Computed values

With PET-MAD-S 1.6 (machine-learned potential), we obtain for CuPt4Al5 [P4/m] (remark: doubtful: it relaxed to a cell whose proportions differ from the given one's by over 8%) a G_VRH of 42.82 GPa, a VRH Young's modulus of 117.4 GPa, a C11 of 219.3 GPa, a C12 of 98.06 GPa, a C13 of 134.8 GPa and a C33 of 193.1 GPa.
Calculations on ordered KLiSe0.5Te0.5 [P4mm, #99] with PET-OMat-S (machine-learned potential) yield a G_VRH of 13.58 GPa, a VRH Young's modulus of 33.52 GPa, a C11 of 43.01 GPa, a C12 of 8.45 GPa, a C13 of 13.63 GPa and a C33 of 32.59 GPa.